Q: What does r²SCAN give for InGa3AsSb3 [R3m]?
A: The D(E) averaged from about 0.2 eV below to about 0.2 eV above E_F is 0.042 states/eV per atom.

Task: estimate the GGA-PBEsol result for SrOs2O6 [P-31m] (remark: doubtful: so small a gap may close between the k-points).
Answer: theoretical energy gap 0.04 eV

Q: What does GGA-PBEsol give for MgAs4O8 [P-1]?
A: The Voigt–Reuss–Hill shear modulus is 21.17 GPa, the Hill Young's modulus E_H is 51.16 GPa, the ν_VRH is 0.208, the longitudinal wave velocity of the polycrystalline aggregate is 3.765 km s⁻¹ and the polycrystalline transverse sound velocity is 2.285 km s⁻¹.

Q: What does vdW-DF give for Ca2CdZnSe2S2 [C2]?
A: The theoretical energy gap is 1.79 eV.